crystal  symmetry  measured  method  result
BFeMo2  Cmcm  -  DFT-r2SCAN  net moment 0.00 μB/atom
LuAP  Imma  -  DFT-r2SCAN  volume 9.9 Å³/atom
zinc-blende silver bromide  -  AgBr (phase not stated): smallest direct gap 4.44 eV (4.2 K, exciton peak plus binding energy, optical absorption)  DFT-r2SCAN  calculated least direct gap 1.53 eV
Ag3LiS2  Ibam  -  r2SCAN+rVV10  calculated least direct gap 1.71 eV
Gd2Lu3Pb3  P6_3/mcm  -  DFT-r2SCAN  density 10.65 g/cm³; energy above competing phases 21 meV/atom; cohesive energy 4.30 eV/atom; states at Fermi level 0.42 per eV per atom
AuF6Ni  R-3  -  r2SCAN+U  volume 12.5 Å³/atom
CsMnO4V  P6_3  -  r2SCAN+U  lesser of the donor's d share of the valence edge and the acceptor's d share of the conduction edge 49 %
Au2Eu3  R-3  -  DFT-r2SCAN  volume 29.7 Å³/atom
BaO4Pb2  C2/m  -  DFT-r2SCAN  energy of formation -1.63 eV/atom
Ca5Sn3  P6_3/mcm  -  r2SCAN+rVV10  volume 31.8 Å³/atom
FHf2InO5  Imm2  -  DFT-HSE06  energy of formation -3.00 eV/atom
CuSe2Y  P2/m  -  DFT-HSE06  volume 23.4 Å³/atom
B2MgMnO6  R-3  -  r2SCAN+U  bulk modulus 162 GPa
BaCrO6Te  P2_1  -  r2SCAN+U  net moment 0.00 μB/atom
CrInO4Sr  Pnma  -  DFT-r2SCAN  spin polarisation of a current along its best direction 0.0 %; largest altermagnetic splitting 0.00 eV; mean altermagnetic splitting 0.000 eV; lead of the best altermagnetic order over the best other 0.0 meV per magnetic atom
Br2Cs2GeI2  I4/mmm  -  DFT-HSE06  calculated band gap 1.76 eV